Computed values

Formula  Functional  Remark  hop frequency per pathway along the bottom of the step at 25 °C [s⁻¹]  hop frequency per pathway along the bottom of the step at 100 °C [s⁻¹]  hop frequency per pathway along the bottom of the step at 250 °C [s⁻¹]  hop frequency per pathway along the bottom of the step at 400 °C [s⁻¹]
isolated Pt adatom at the B-type step (triangular microfacet) on Co(0001)  transition-state theory on RPBE  the same calculation in r2SCAN+rVV10 missed its lab check on barriers; the adatom is metastable, as it's lower once it enters or rearranges the surface  11000  460000  3.3e+07  3.6e+08
isolated Mn adatom at the A step of stepped Rh(111) (square microfacet)  transition-state theory on PBEsol  the same calculation in r2SCAN+rVV10 missed its lab check on barriers  35000  1.5e+06  1.1e+08  1.1e+09
isolated Bi adatom at the A step of stepped Ru(0001) (square microfacet)  transition-state theory on r²SCAN+rVV10 with PBEsol's prefactor  this method missed its lab check on barriers; the slab's magnetism may be an artefact  13000  590000  4.5e+07  5e+08
a single Zr adatom at an A step (with a square microfacet) of Ag(111)  transition-state theory on PBEsol with r²SCAN+rVV10's prefactor  the same calculation in r2SCAN+rVV10 missed its lab check on barriers; the adatom is metastable, as it's lower once it enters or rearranges the surface; functionals disagree on its spin  1.4e+06  2.5e+07  6.8e+08  4.2e+09